{"compound": "Rb₃Bi₃ZrS₈", "space_group": "R-3m", "method": "r2SCAN + spin-orbit coupling", "spin-splitting energy ΔE (VB) [meV]": 0.00, "valence-band linear Rashba/Dresselhaus spin-splitting coefficient [eV Å]": 0.00, "magnitude of the conduction-band spin splitting [meV]": 0.00, "conduction-band spin-splitting coefficient α [eV Å]": 0.00}
{"compound": "MgCdPdO₄", "space_group": "Imma", "method": "r2SCAN + spin-orbit coupling", "spin-splitting energy ΔE (VB) [meV]": 0.00, "valence-band linear Rashba/Dresselhaus spin-splitting coefficient [eV Å]": 0.00, "magnitude of the conduction-band spin splitting [meV]": 0.00, "conduction-band spin-splitting coefficient α [eV Å]": 0.00}
{"compound": "C5H6O2S3Se", "space_group": "P21/c", "method": "r2SCAN + spin-orbit coupling", "spin-splitting energy ΔE (VB) [meV]": 0.00, "valence-band linear Rashba/Dresselhaus spin-splitting coefficient [eV Å]": 0.00, "magnitude of the conduction-band spin splitting [meV]": 0.00, "conduction-band spin-splitting coefficient α [eV Å]": 0.00}
{"compound": "InTeS", "space_group": "P21/c", "method": "r2SCAN + spin-orbit coupling", "spin-splitting energy ΔE (VB) [meV]": 0.00, "valence-band linear Rashba/Dresselhaus spin-splitting coefficient [eV Å]": 0.00, "magnitude of the conduction-band spin splitting [meV]": 0.00, "conduction-band spin-splitting coefficient α [eV Å]": 0.00}